compound & symmetry & case & theory & result & measured \\
\hline
RuCo$_5$(001) & #10 & 18.6 Å film & PET-OMat-S (machine-learned potential) & E$_{surf}$ 2.18 J/m^2 & - \\
zirconium dioxide(100) & #137 & 10.8 Å film & r2SCAN meta-GGA & CBM depth below vacuum 2.06 eV & ZrO2 (phase not stated): electron affinity = 2.5 eV \\